Calculated properties

At the Slack's formula on r²SCAN's elastic constants level, BePdF4 (space group I-4) shows a Slack-model lattice thermal conductivity κ<sub>L</sub> at room temperature of 4.2 W m⁻¹ K⁻¹.